Calculated properties

1. Si(100)-(2×1) with every dimer capped by one OH and one H, the OH groups aligned on one side of the row, N atom (in C12H31MoN4; bonded to 2 C and Mo; accepting an H bond from O) of reacted Mo(NtBu)2(NMe2)2 (turned into C12H31MoN4 (with H from the slab, on O)), 0.42 nm⁻² coverage: r2SCAN ΔSCF on r2SCAN+rVV10 geometries (remark: its lab check passed, but had no case like this; the surface is metastable, as it has a lower form; other products may be lower) N 1s BE (vs. E<sub>vac</sub> of the adsorbate-free surface, one-point calibration to experiment) 402.31 eV
2. clean monoclinic HfO<sub>2</sub>(-111) surface, N atom (in C6H18N3Sn; bonded to 2 C and Sn, and to Hf of the surface; one of 2 alike) of the adsorbed product of the step Sn(NMe2)4 → Sn(NMe2)3* + NMe2*, 0.76 nm⁻² coverage: PBEsol ΔSCF on r2SCAN+rVV10 geometries (remark: its lab check passed, but had no case like this; the product may have lower forms) N 1s BE (vs. E<sub>vac</sub> of the adsorbate-free surface, one-point calibration to experiment) 404.16 eV